Simulation summary

crystal  system  functional  result
antipolar orthorhombic (Pbca) Hf0.5Zr0.5O2 with La on 3.12% of the cation sites, Gd on 3.12% of the cation sites and compensating vacancies on 1.56% of the O sites  stress-free, one quasi-random Hf15Zr15LaGdO63 cell  r²SCAN+rVV10  Gd effective coordination number 6.8; mean bond length around Gd 2.294 Å; O effective coordination number 3.4; mean bond length around O 2.143 Å
antipolar orthorhombic (Pbca) Hf0.5Zr0.5O2 with Gd on 12.5% of the cation sites and compensating vacancies on 3.12% of the O sites  clamped to the polar phase's (001) plane at 0% biaxial strain, in its own lowest orientation, one quasi-random Hf14Zr14Gd4O62 cell  r²SCAN+rVV10  Gd effective coordination number 6.7; mean bond length around Gd 2.318 Å; Hf effective coordination number 6.6; mean bond length around Hf 2.127 Å; Zr effective coordination number 6.6; mean bond length around Zr 2.145 Å